interstitial O in amorphous InGaZnO4, charge -1, with O bonded to Zn at 1.90 Å, Ga at 1.96 Å, In at 2.62 Å; r²SCAN (remark: a learned potential made the glass); Bader effective charge of that O -0.95 e